DFT results

wurtzite lithium bromide (P63mc), neutral Br self-interstitial, 36-atom simulation cell, Li-rich chemical potentials by DFT-PBEsol => energy of formation 4.45 eV
alpha-cristobalite silica (P41212) by DFT-r2SCAN => calculated band gap 6.34 eV [measured: SiO2 (phase not stated): band gap = 9.0 eV (300 K)]
TaNbRu6 (C2/m) by r²SCAN+SOC => N(E) within ~0.4 eV of E_F 0.996 states/eV per atom
monoclinic Be2Br3Cl (Cm) by rev-vdW-DF2 => enthalpy of formation -1.33 eV/atom
tetragonal Si2Ge5C (P-42m) by PET-OMat-S (machine-learned potential) => K_0 81 GPa
tetragonal cerium cobalt silicide CeCo2Si2 (I4/mmm), La incorporated on the Ce sublattice, 1/5 substitution by DFT-PBE (remark: doubtful: it includes the strain energy of another functional's geometry) => ΔE_sub 0.25 eV
hexagonal cadmium telluride(10-10) surface (P63mc), 3.9 Å thick by DFT (LDA) => surface formation energy 0.29 J m-2
rhombohedral GaBN2(11-20) surface (R3m), 8.6 Å thick by PET-OMat-S (machine-learned potential) => surface formation energy 0.70 J m-2